First-principles data

WSi2 in I4/mmm, #139, Au solute, rich limits set by the pure elements or spontaneous vacancies, ignoring other compounds | r2SCAN (remark: this method missed its lab check; may not be converged with the cell's size; this route is in doubt) | W-rich equilibrium activation enthalpy of diffusion via V_W, with its most stable site as the zero of energy 11.68 eV | equilibrium activation energy for diffusion by the Si vacancy mechanism, relative to its most stable site (W-rich limit) 2.52 eV | equilibrium activation energy for diffusion by the W vacancy mechanism, relative to its most stable site (Si-rich limit) 9.34 eV | Si-rich equilibrium activation enthalpy of diffusion via V_Si, with its most stable site as the zero of energy 2.99 eV
W2C in P-31m, dissolved Cu, rich limits set by the pure elements or spontaneous vacancies, ignoring other compounds | r2SCAN (remark: this method missed its lab check) | W-rich equilibrium activation enthalpy of diffusion via V_W, with its most stable site as the zero of energy 4.11 eV | equilibrium activation energy for diffusion by the W vacancy mechanism, relative to its most stable site (C-rich limit) 4.07 eV
WC in P-6m2, #187, Mo solute, rich limits set by the pure elements or spontaneous vacancies, ignoring other compounds | PBEsol on r²SCAN geometries (remark: the same calculation in r2SCAN missed its lab check) | W-rich equilibrium activation enthalpy of diffusion via V_W, with its most stable site as the zero of energy 10.75 eV | equilibrium activation energy for diffusion by the W vacancy mechanism, relative to its most stable site (C-rich limit) 10.26 eV